BeHg₄Te₅ (010) in Cm, 4.5-Å-thick slab by PBEsol → VBM depth below vacuum 5.09 eV
ordered PbS₀.₈Se₀.₂ (001) in I4/m, 11.9-Å-thick slab by AM05 → VBM depth below vacuum 4.45 eV
AgInS₃Ti (010) in Cmcm, 22.7-Å-thick slab by mBEEF → VBM depth below vacuum 4.50 eV
Na3Ba3AsSb2, (10-10) film, about 7 Å thick (on the ordered crystal's own axes), with Sr for the outermost Ba by PBEsol → VBM depth below vacuum 3.26 eV
CGe₃Si₆ (11-20) in R3m, 3.7-Å-thick slab by r2SCAN → VBM depth below vacuum 5.28 eV
LuVO4, (001) film, about 8 Å thick (on the ordered crystal's own axes), with S for the outermost O by HSE06 → VBM depth below vacuum 7.22 eV
Br₆CsMnY (11-20) in P312, 10.5-Å-thick slab by LDA → VBM depth below vacuum 5.79 eV
N₂OZr₂ (100) in I4/mmm, 8.0-Å-thick slab by LDA → VBM depth below vacuum 5.06 eV
AsMgPSi, (010) slab, ~8 Å thick ({110} of the parent tetragonal lattice), outermost As replaced by Sb by HSE06 → VBM depth below vacuum 5.49 eV
HgO₂Rb₂ (110) in I4/mmm, 5.8-Å-thick slab by r2SCAN → VBM depth below vacuum 3.81 eV
AlGaIn₂Te₄ (100) in I-42m, 12.4-Å-thick slab by PBEsol → VBM depth below vacuum 4.85 eV
BiSbSeTe₂ in R3m, freestanding sheet, 2 ML by PBEsol+D3(BJ) (remark: doubtful) → VBM depth below vacuum 5.02 eV
CaGeO₆Se (11-20) in P312, 9.8-Å-thick slab by r²SCAN+D3(BJ) → VBM depth below vacuum 7.51 eV
CsHS (101) in I4/m, 6.0-Å-thick slab by rMS-RPBEl → VBM depth below vacuum 4.39 eV
HgZn4Te5 in R3m, (11-20) surface, 8.7 Å film by PBEsol → VBM depth below vacuum 5.14 eV
Mo₂S₅SeTi, freestanding sheet by r2SCAN (remark: doubtful) → VBM depth below vacuum 6.15 eV
Ba₂HN (11-20) in P-3m1, 3.9-Å-thick slab by r2SCAN → VBM depth below vacuum 1.74 eV
CsTlTe in P3m1, (11-20) surface, 7.5 Å film by HISS+SOC → VBM depth below vacuum 3.66 eV
Br₂HLa in P6₃/mmc, freestanding sheet, 2 ML by HSE06+D3 → VBM depth below vacuum 7.82 eV
La₂O₆TiZn (010) in P2₁/c, 11.2-Å-thick slab by HSE06 → VBM depth below vacuum 6.69 eV
As₂Hg (11-20) in P-3m1, 7.4-Å-thick slab by r2SCAN → VBM depth below vacuum 4.74 eV
CdSe₄TeZn₄ (100) in I-4m2, 4.1-Å-thick slab by PBEsol → VBM depth below vacuum 5.43 eV
Ba₂O₂SeTeZn₂ (11-20) in P3m1, 8.4-Å-thick slab by HISS+SOC → VBM depth below vacuum 4.83 eV
Al3BN2P2 in P3m1, (11-20) surface, 8.2 Å film by vdW-DF-cx → VBM depth below vacuum 4.81 eV
Rb2ZrCl2I4 in C2/m, (001) surface, 12.8 Å film by MS0 → VBM depth below vacuum 5.90 eV
Ca2VO4, (010) film, about 14 Å thick (on the ordered crystal's own axes), with Sr for the outermost Ca by r2SCAN → VBM depth below vacuum 1.92 eV
BiSSbTe₂ in Cm, freestanding sheet, layer number N = 1 by optB88-vdW (remark: doubtful) → VBM depth below vacuum 5.28 eV
CuAlSSe in Cc, (010) surface, 15.3 Å film by PBEsol → VBM depth below vacuum 5.41 eV
NbO₄Rh (010) in P2/c, 17.1-Å-thick slab by BEEF-vdW → VBM depth below vacuum 6.78 eV
Pd2TeSe2S in P21, (100) surface, 6.1 Å film by r2SCAN → VBM depth below vacuum 5.12 eV
CaFHO (100) in Pmn2₁, 7.0-Å-thick slab by PBEsol → VBM depth below vacuum 6.05 eV
CdMg₂Se₅Zn₂ (100) in Imm2, 6.2-Å-thick slab by N12 → VBM depth below vacuum 5.56 eV